Computed values

Compound, Symmetry, Functional, Frequency of the lowest Γ-point optical mode (negative values denote imaginary frequencies) [1/cm]
AlGa7As2Sb6, No. 160, PET-MAD-S 1.6 (machine-learned potential), 25.47